DFT results

Ga4Te3Se [P3m1], +1% uniaxial strain along [0001] | r2SCAN+D3(BJ) | unit-cell parameter a: 3.994 angstrom | lattice constant c: 16.90 angstrom | theoretical density: 5.269 g/cm^3 | nearest-neighbor distance averaged over all atoms: 2.523 angstrom | shortest Se–neighbor distance in the first coordination shell: 2.534 angstrom | longest Se–X distance (X = first-shell neighbor): 2.534 angstrom